First-principles data

With transition-state theory on rev-vdW-DF2//r2SCAN+rVV10, we obtain for (1-ethyl-1,4-cyclohexadiene)(ethylbenzene)ruthenium adsorbed on a full inhibitor layer of acetic acid (bound by AcOH + OH* → C2H3O2* + H2O; 0.7 per nm²) on methylated a-SiO2 (SiOCH model) with 2.8 Si-CH3 and 1.4 OH per nm² (1.45 nm² cell, gas at 10 Pa) (remark: not checked against measurements; crowded by its periodic images; one patch of a glass that a learned potential made; the slab may have a lower form; with estimated vibrations) a base-10 logarithm of the equilibrium fractional coverage of the intact adsorbate at 250 °C, without reactions of -9.0.